K<sub>3</sub>NaFe<sub>2</sub>O<sub>8</sub> [P-3m1, trigonal]; r²SCAN+U; incompressibility: 35 GPa
BaIn<sub>2</sub>P<sub>2</sub> [P2<sub>1</sub>/m, monoclinic]; DFT-r2SCAN; incompressibility: 44 GPa
Nb<sub>15</sub>CdB<sub>16</sub> [Cmm2, orthorhombic]; DFT-r2SCAN; incompressibility: 259 GPa
Ag<sub>2</sub>SnTe<sub>2</sub>S [Cmc2<sub>1</sub>, orthorhombic]; r²SCAN+rVV10; incompressibility: 46 GPa
Nb<sub>3</sub>Co<sub>2</sub>Si [Fd-3m, cubic]; DFT-r2SCAN; incompressibility: 202 GPa
ilmenite-type MnSnO3 [R-3]; DFT-r2SCAN; incompressibility: 161 GPa; vs lab value: MnSnO3 (perovskite, Pnma): bulk modulus 196 GPa (high-pressure phase, extrapolated to zero pressure, diamond-anvil powder XRD)
AcPdSi3 [I4mm]; DFT-r2SCAN; incompressibility: 106 GPa
Ba2HfO4 [I4/mmm]; DFT-r2SCAN; incompressibility: 120 GPa